cubic antiperovskite Ca3SnN: calculated and measured properties

Lattice constant a
- calculated, DFT (PBEsol): 4.842 Å
- experiment: 4.946 Å (cubic antiperovskite)